DFT results

At the HSE06@PBE level, orthorhombic Cd3SSeTe in Imm2 shows a calculated lowest direct band-gap energy E_dir of 1.149 eV.
According to GGA-PBE, Al4As2S3 in P-6m2 has an elastic stiffness c44 of 0.92 GPa and a frequency of the highest optical mode at Γ in the computed cell of 367.8 cm^-1.
At the GGA-PBEsol level, a (010) slab of monoclinic ScAl5N6 in C2/m (d_slab = 13.2 Å) shows a surface energy σ of 3.57 J/m².
At the GGA-PBEsol level, the (11-20) surface of CSi3 in P3m1 (6.8 Å film) shows a surface energy σ of 0.79 J/m².
According to GGA-PBE, NaLi5S6 in Amm2 (remark: doubtful: it includes the strain energy of another functional's geometry) has a ΔEf of -0.88 eV atom⁻¹.
According to PET-OMat-S (machine-learned potential), tetragonal KAg in P4/mmm has a volume of 35.5 Å³/atom.
At the GGA-PBEsol level, the (100) surface of RuNi3 in Pmmn (6.2 Å film) shows a DOS within ~0.2 eV of EF of 1.825 states/eV per atom.
According to r²SCAN, a (100) slab of tetragonal YMnAs2 in P4/nmm (d_slab = 5.8 Å) (remark: doubtful: it includes the strain energy of another functional's geometry) has a surface energy σ of 1.28 J/m².
At the GGA-PBEsol level, trigonal ZnAl2 in P-3m1 shows a lattice parameter along the a axis of 2.833 Å and a c of 13.44 Å.
At the PBE+D3(BJ) level, a sheet of NaLiNb2Br12 in Pc (2 layers) (remark: doubtful) shows an EA of 5.20 eV.
According to r²SCAN, a (11-20) slab of trigonal In3NPSb in P3m1 (d_slab = 6.1 Å) has an ionization potential of 4.80 eV.
According to r2SCAN+D3(BJ), an atomically thin sheet of monoclinic Sb2SSeTe in Pm (1-layer) (remark: doubtful: it includes the strain energy of another functional's geometry) has a ΔEf of -0.15 eV atom⁻¹.